Calculated properties

r²SCAN on HSE06 geometries run on monoclinic HfO2 (P21/c), La on Hf's site next to N on O's site, charge -1, spin 1/2, on the O site with 4 Hf at a mean 2.20 Å, about C1 symmetry, nucleus: O with 2 Hf at 1.97 to 2.05 Å and 1 La at 2.23 Å, 4.45 Å from the atom with the most spin (remark: this charge is never the stable one; in a test radical the isotropic part was over 25% off the all-electron value) finished: isotropic ¹⁷O hyperfine coupling a = -9.72 MHz, axial ¹⁷O hyperfine coupling b (A∥ = a + 2b) = -3.86 MHz
DD-PBE0 on HSE06 geometries run on alpha-Al2O3 (#167), (Ca_Al–La_Al) defect complex, charge 0, spin 1/2, about C1 symmetry, nucleus: O with 3 Al at 1.86 to 1.96 Å and 1 Ca at 2.47 Å, with the most spin finished: isotropic ¹⁷O hyperfine coupling a = -68.6 MHz, axial ¹⁷O hyperfine coupling b (A∥ = a + 2b) = -82.1 MHz, quadrupole coupling eQVzz/h of ¹⁷O = -7.65 MHz, net spin on the atom (in its Voronoi cell) = 0.498 electrons